{"formula": "bulk Ge (Fd-3m) containing O_Ge defects at a site fraction of 0.781% (3.4×10²⁰ cm⁻³)", "case": "periodic array of neutral dopants, at the undoped r2SCAN lattice, site symmetry mm2, no spin-orbit coupling, conduction band edge taken at L", "xc": "LAK on r2SCAN geometries", "remark": "not checked against measurements; another form is close in energy, and other methods may prefer it; its carriers are neither clearly free nor bound", "E(lowest split CBM level, doped) − E_CBM(undoped) [eV]": -0.108, "spectral weight of the lowest level of the split conduction band edge [%]": 18, "conduction band edge shift ΔEc on doping (second-lowest split level) [eV]": 0.033, "unfolding weight of the second CBM sublevel in order of increasing energy [%]": 36, "doping-induced shift of the third-lowest sublevel of the split conduction band edge [eV]": 0.076, "spectral weight of the third-lowest level of the split bottom of the conduction band [%]": 36}
{"formula": "2H-WSe2 (P63/mmc) with Zr on 4.17% of the W sites (6.7×10²⁰ cm⁻³)", "case": "bulk layered crystal, periodic array of neutral dopants, at the undoped r2SCAN+rVV10 lattice, no spin-orbit coupling", "xc": "r2SCAN on r2SCAN+rVV10 geometries", "remark": "not checked against measurements", "E(lowest split CBM level, doped) − E_CBM(undoped) [eV]": -0.016, "spectral weight of the lowest level of the split conduction band edge [%]": 36, "conduction band edge shift ΔEc on doping (second-lowest split level) [eV]": 0.048, "unfolding weight of the second CBM sublevel in order of increasing energy [%]": 31, "doping-induced shift of the third-lowest sublevel of the split conduction band edge [eV]": 0.116, "spectral weight of the third-lowest level of the split bottom of the conduction band [%]": 28}
{"formula": "Hf-doped 2H-WS2 (P63/mmc) with 4.17% of W sites substituted (7.7×10²⁰ cm⁻³)", "case": "layered bulk crystal, periodic neutral dopants, pristine r2SCAN+rVV10 cell, no SOC", "xc": "HSE06 on r2SCAN+rVV10 geometries", "remark": "not checked against measurements", "E(lowest split CBM level, doped) − E_CBM(undoped) [eV]": -0.030, "spectral weight of the lowest level of the split conduction band edge [%]": 23, "conduction band edge shift ΔEc on doping (second-lowest split level) [eV]": 0.037, "unfolding weight of the second CBM sublevel in order of increasing energy [%]": 35, "doping-induced shift of the third-lowest sublevel of the split conduction band edge [eV]": 0.109, "spectral weight of the third-lowest level of the split bottom of the conduction band [%]": 38}
{"formula": "cubic SrTiO3 (Pm-3m) doped with Ge on 6.25% of the Ti sites (1.0×10²¹ cm⁻³)", "case": "periodic dopants in the neutral charge state, lattice vectors of the r2SCAN-relaxed undoped host, spin-orbit effects omitted", "xc": "LAK on r2SCAN geometries", "remark": "not checked against measurements", "E(lowest split CBM level, doped) − E_CBM(undoped) [eV]": 0.042, "spectral weight of the lowest level of the split conduction band edge [%]": 83, "conduction band edge shift ΔEc on doping (second-lowest split level) [eV]": 0.256, "unfolding weight of the second CBM sublevel in order of increasing energy [%]": 11}
{"formula": "bulk SiGe (F-43m) in which 3.12% of the silicon sites are occupied by oxygen (impurity density 7.3×10²⁰ cm⁻³)", "case": "periodically doped ordered alloy, neutral dopants in the 3m-symmetric configuration, cell held at the pristine r2SCAN size and shape, no spin-orbit interaction", "xc": "HSE06 on r2SCAN geometries", "remark": "not checked against measurements; another form is close in energy, and other methods may prefer it", "E(lowest split CBM level, doped) − E_CBM(undoped) [eV]": -0.222, "spectral weight of the lowest level of the split conduction band edge [%]": 10, "conduction band edge shift ΔEc on doping (second-lowest split level) [eV]": 0.105, "unfolding weight of the second CBM sublevel in order of increasing energy [%]": 80}
{"formula": "heavily sulfur-doped 3C-SiC (F-43m, doping concentration 3.0×10²¹ cm⁻³, 6.25% Si-site substitution)", "case": "regular array of uncharged dopant atoms, r2SCAN-optimized cell of the undoped host, site point group 3m, spin-orbit effects omitted", "xc": "r²SCAN", "remark": "not checked against measurements; another form is close in energy, and other methods may prefer it; the conduction band edge is ill-defined", "E(lowest split CBM level, doped) − E_CBM(undoped) [eV]": -1.669, "spectral weight of the lowest level of the split conduction band edge [%]": 8, "conduction band edge shift ΔEc on doping (second-lowest split level) [eV]": -0.888, "unfolding weight of the second CBM sublevel in order of increasing energy [%]": 8, "doping-induced shift of the third-lowest sublevel of the split conduction band edge [eV]": 0.082, "spectral weight of the third-lowest level of the split bottom of the conduction band [%]": 65}
{"formula": "bulk InAs (F-43m) in which 3.12% of the arsenic sites are occupied by nitrogen (impurity density 5.6×10²⁰ cm⁻³)", "case": "neutral dopants in a periodic supercell, lattice constants fixed at the undoped r2SCAN+rVV10 values, without SOC", "xc": "TASK on r2SCAN geometries", "remark": "not checked against measurements", "E(lowest split CBM level, doped) − E_CBM(undoped) [eV]": -0.350, "spectral weight of the lowest level of the split conduction band edge [%]": 82, "conduction band edge shift ΔEc on doping (second-lowest split level) [eV]": 0.857, "unfolding weight of the second CBM sublevel in order of increasing energy [%]": 12}
{"formula": "bulk InAs (F-43m) in which 1.56% of the arsenic sites are occupied by nitrogen (impurity density 2.8×10²⁰ cm⁻³)", "case": "neutral dopants in a periodic supercell, lattice constants fixed at the undoped r2SCAN+rVV10 values, without SOC", "xc": "r²SCAN", "remark": "not checked against measurements; the doped cell's gap is inverted; the doped cell is a semimetal", "E(lowest split CBM level, doped) − E_CBM(undoped) [eV]": -0.183, "spectral weight of the lowest level of the split conduction band edge [%]": 86, "conduction band edge shift ΔEc on doping (second-lowest split level) [eV]": 0.782, "unfolding weight of the second CBM sublevel in order of increasing energy [%]": 11}
{"formula": "Sb_Zn-doped Zn2SnO4 (P4122) at 12.5% site fraction, 3.1×10²¹ Sb/cm³", "case": "periodic supercell, dopant charge state q = 0, site next to 4 O, undoped r2SCAN cell parameters, site point group 2, SOC not included", "xc": "HSE06 on r2SCAN geometries", "remark": "not checked against measurements; its carriers are neither clearly free nor bound; the conduction band edge is ill-defined", "E(lowest split CBM level, doped) − E_CBM(undoped) [eV]": -2.740, "spectral weight of the lowest level of the split conduction band edge [%]": 39, "conduction band edge shift ΔEc on doping (second-lowest split level) [eV]": 0.475, "unfolding weight of the second CBM sublevel in order of increasing energy [%]": 55}
{"formula": "4H-SiC (P63mc) doped with 7.6×10²⁰ cm⁻³ V (1.56% of the Si sublattice)", "case": "neutral dopants periodically arranged on quasi-cubic sites (4 C neighbors, Cs symmetry), undoped lattice constants from r2SCAN, SOC omitted", "xc": "HSE06 on r2SCAN geometries", "remark": "not checked against measurements; another form is close in energy, and other methods may prefer it", "doping-induced shift of the lowest sublevel of the split conduction band edge (majority spin) [eV]": -0.156, "spectral weight of the lowest level arising from conduction-band-edge splitting in the majority-spin channel [%]": 31, "doping-induced shift of the second-lowest majority-spin CBM sublevel [eV]": -0.038, "spectral weight of the second-lowest CBM-derived level (majority spin) [%]": 29, "ΔE on doping of the third-lowest level into which the CB edge splits, majority spin [eV]": 0.065, "spectral weight of the third-lowest level into which the conduction band edge splits, majority spin [%]": 31}
{"formula": "2H-WS2 (P63/mmc) with F on 1% of the S sites (3.7×10²⁰ cm⁻³)", "case": "bulk layered crystal, periodic array of neutral dopants, at the undoped r2SCAN+rVV10 lattice, site symmetry m, no spin-orbit coupling", "xc": "LAK on r2SCAN+rVV10 geometries", "remark": "not checked against measurements; another form is close in energy, and other methods may prefer it", "doping-induced shift of the lowest level of the split conduction band edge (minority spin) [eV]": -0.033, "minority-spin spectral weight of the lowest CBM sublevel [%]": 57, "energy of the second-lowest minority-spin CBM-derived level relative to the undoped CBM [eV]": 0.027, "CBM spectral weight in the second lowest of its split levels (minority spin) [%]": 38}
{"formula": "cubic SrTiO3 (Pm-3m) doped with Mo on 6.25% of the Ti sites (1.0×10²¹ cm⁻³)", "case": "periodic array of neutral dopants, at the undoped r2SCAN lattice, site symmetry m-3m, no spin-orbit coupling", "xc": "LAK on r2SCAN geometries", "remark": "not checked against measurements; another form is close in energy, and other methods may prefer it; its carriers are neither clearly free nor bound; the conduction band edge is ill-defined", "doping-induced shift of the lowest sublevel of the split conduction band edge (majority spin) [eV]": -0.583, "spectral weight of the lowest level arising from conduction-band-edge splitting in the majority-spin channel [%]": 44, "doping-induced shift of the second-lowest majority-spin CBM sublevel [eV]": 0.097, "spectral weight of the second-lowest CBM-derived level (majority spin) [%]": 45, "ΔE on doping of the third-lowest level into which the CB edge splits, majority spin [eV]": 0.725, "spectral weight of the third-lowest level into which the conduction band edge splits, majority spin [%]": 10}
{"formula": "MgZnO2 in space group Pmc2₁ doped to 2.6×10²¹ cm⁻³ with Ge on the Mg sublattice (12.5% of sites)", "case": "ordered alloy phase, periodic dopants in the neutral charge state, undoped r2SCAN lattice vectors, spin-orbit effects omitted", "xc": "LAK on r2SCAN geometries", "remark": "not checked against measurements; the host is distorted throughout the cell; the conduction band edge is ill-defined", "E(lowest split CBM level, doped) − E_CBM(undoped) [eV]": -1.831, "spectral weight of the lowest level of the split conduction band edge [%]": 34, "conduction band edge shift ΔEc on doping (second-lowest split level) [eV]": 0.822, "unfolding weight of the second CBM sublevel in order of increasing energy [%]": 59}
{"formula": "2H-WS2 (P63/mmc) with 6.25% of the S atoms replaced by Sb (2.3×10²¹ cm⁻³)", "case": "layered bulk crystal, periodic neutral dopants, pristine r2SCAN+rVV10 cell, no SOC", "xc": "LAK on r2SCAN+rVV10 geometries", "remark": "not checked against measurements; its carriers are neither clearly free nor bound", "doping-induced shift of the lowest level of the split conduction band edge (minority spin) [eV]": 0.006, "minority-spin spectral weight of the lowest CBM sublevel [%]": 71, "energy of the second-lowest minority-spin CBM-derived level relative to the undoped CBM [eV]": 0.133, "CBM spectral weight in the second lowest of its split levels (minority spin) [%]": 19}
{"formula": "AlSb:O (F-43m, [O] = 1.1×10²¹ cm⁻³, 6.25% of the Sb sublattice)", "case": "neutral-dopant supercell, cell held at the pristine r2SCAN+rVV10 lattice, point symmetry 3m at the site, spin-orbit coupling omitted", "xc": "r²SCAN", "remark": "not checked against measurements", "doping-induced shift of the lowest level of the split conduction band edge (minority spin) [eV]": 0.049, "minority-spin spectral weight of the lowest CBM sublevel [%]": 71, "energy of the second-lowest minority-spin CBM-derived level relative to the undoped CBM [eV]": 0.251, "CBM spectral weight in the second lowest of its split levels (minority spin) [%]": 8}
{"formula": "bulk GaSb (F-43m) in which 3.12% of the antimony sites are occupied by phosphorus (impurity density 5.5×10²⁰ cm⁻³)", "case": "neutral dopants in a periodic supercell, lattice constants fixed at the undoped r2SCAN+rVV10 values, without SOC", "xc": "LAK on r2SCAN geometries", "remark": "not checked against measurements", "E(lowest split CBM level, doped) − E_CBM(undoped) [eV]": -0.171, "spectral weight of the lowest level of the split conduction band edge [%]": 64, "conduction band edge shift ΔEc on doping (second-lowest split level) [eV]": 0.095, "unfolding weight of the second CBM sublevel in order of increasing energy [%]": 33}
{"formula": "N-doped 2H-MoTe2 (P63/mmc) with 1% of Te sites substituted (2.6×10²⁰ cm⁻³)", "case": "layered bulk crystal, periodic neutral dopants, pristine r2SCAN+rVV10 cell, no SOC", "xc": "TASK on r2SCAN+rVV10 geometries", "remark": "not checked against measurements; its carriers are neither clearly free nor bound", "doping-induced shift of the lowest sublevel of the split conduction band edge (majority spin) [eV]": -0.029, "spectral weight of the lowest level arising from conduction-band-edge splitting in the majority-spin channel [%]": 32, "doping-induced shift of the second-lowest majority-spin CBM sublevel [eV]": 0.027, "spectral weight of the second-lowest CBM-derived level (majority spin) [%]": 46, "ΔE on doping of the third-lowest level into which the CB edge splits, majority spin [eV]": 0.121, "spectral weight of the third-lowest level into which the conduction band edge splits, majority spin [%]": 14}
{"formula": "hexagonal SiC (4H, P6₃mc) with 3.0×10²¹ Mg atoms/cm³ occupying 6.25% of the Si positions", "case": "ordered neutral k-site dopants, 4 C neighbors, undoped-host lattice (r2SCAN), site sym. 3m, w/o SOC", "xc": "r²SCAN", "remark": "not checked against measurements; another form is close in energy, and other methods may prefer it", "doping-induced shift of the lowest level of the split conduction band edge (minority spin) [eV]": -0.006, "minority-spin spectral weight of the lowest CBM sublevel [%]": 60, "energy of the second-lowest minority-spin CBM-derived level relative to the undoped CBM [eV]": 0.349, "CBM spectral weight in the second lowest of its split levels (minority spin) [%]": 30}
{"formula": "MgZnO2 (Pmc21) with Sn on 6.25% of the Zn sites (1.3×10²¹ cm⁻³)", "case": "ordered alloy, periodic array of neutral dopants, at the undoped r2SCAN lattice, no spin-orbit coupling", "xc": "r²SCAN", "remark": "not checked against measurements; the conduction band edge is ill-defined", "E(lowest split CBM level, doped) − E_CBM(undoped) [eV]": -1.278, "spectral weight of the lowest level of the split conduction band edge [%]": 38, "conduction band edge shift ΔEc on doping (second-lowest split level) [eV]": 0.595, "unfolding weight of the second CBM sublevel in order of increasing energy [%]": 59}
{"formula": "4H-SiC (P63mc) doped with 7.6×10²⁰ cm⁻³ Cd (1.56% of the C sublattice)", "case": "periodic neutral impurity centers of 3m symmetry, hexagonal site with a first shell of 4 Si, pristine r2SCAN lattice vectors, non-SOC calculation", "xc": "LAK on r2SCAN geometries", "remark": "not checked against measurements", "doping-induced shift of the lowest level of the split conduction band edge (minority spin) [eV]": -0.045, "minority-spin spectral weight of the lowest CBM sublevel [%]": 18, "energy of the second-lowest minority-spin CBM-derived level relative to the undoped CBM [eV]": 0.081, "CBM spectral weight in the second lowest of its split levels (minority spin) [%]": 71}
{"formula": "2H-WS2 (P63/mmc) with 6.25% of the S atoms replaced by Cl (2.3×10²¹ cm⁻³)", "case": "bulk van der Waals crystal, ordered neutral dopants, lattice fixed at undoped-host r2SCAN+rVV10 values, 3m site, without spin-orbit coupling", "xc": "r2SCAN on r2SCAN+rVV10 geometries", "remark": "not checked against measurements; another form is close in energy, and other methods may prefer it", "E(lowest split CBM level, doped) − E_CBM(undoped) [eV]": -0.426, "spectral weight of the lowest level of the split conduction band edge [%]": 22, "conduction band edge shift ΔEc on doping (second-lowest split level) [eV]": -0.199, "unfolding weight of the second CBM sublevel in order of increasing energy [%]": 30, "doping-induced shift of the third-lowest sublevel of the split conduction band edge [eV]": -0.081, "spectral weight of the third-lowest level of the split bottom of the conduction band [%]": 30}
{"formula": "β-Ga2O3 (C2/m) with As on 8.33% of the Ga sites (3.2×10²¹ cm⁻³)", "case": "periodic array of neutral dopants, site beside 6 O, at the undoped r2SCAN lattice, site symmetry m, no spin-orbit coupling", "xc": "r²SCAN", "remark": "not checked against measurements; the conduction band edge is ill-defined", "E(lowest split CBM level, doped) − E_CBM(undoped) [eV]": -1.883, "spectral weight of the lowest level of the split conduction band edge [%]": 36, "conduction band edge shift ΔEc on doping (second-lowest split level) [eV]": 0.672, "unfolding weight of the second CBM sublevel in order of increasing energy [%]": 61}
{"formula": "SiGe (F-43m) with S on 6.25% of the Ge sites (1.5×10²¹ cm⁻³)", "case": "ordered alloy, periodic array of neutral dopants, at the undoped r2SCAN lattice, no spin-orbit coupling", "xc": "TASK on r2SCAN geometries", "remark": "not checked against measurements; its carriers are neither clearly free nor bound; the conduction band edge is ill-defined", "E(lowest split CBM level, doped) − E_CBM(undoped) [eV]": -0.415, "spectral weight of the lowest level of the split conduction band edge [%]": 58, "conduction band edge shift ΔEc on doping (second-lowest split level) [eV]": 0.240, "unfolding weight of the second CBM sublevel in order of increasing energy [%]": 36}
{"formula": "AlSb:Te (F-43m, [Te] = 1.1×10²¹ cm⁻³, 6.25% of the Sb sublattice)", "case": "neutral dopants in a periodic supercell, lattice constants fixed at the undoped r2SCAN+rVV10 values, without SOC", "xc": "r²SCAN", "remark": "not checked against measurements", "E(lowest split CBM level, doped) − E_CBM(undoped) [eV]": -0.088, "spectral weight of the lowest level of the split conduction band edge [%]": 91, "conduction band edge shift ΔEc on doping (second-lowest split level) [eV]": 0.160, "unfolding weight of the second CBM sublevel in order of increasing energy [%]": 8}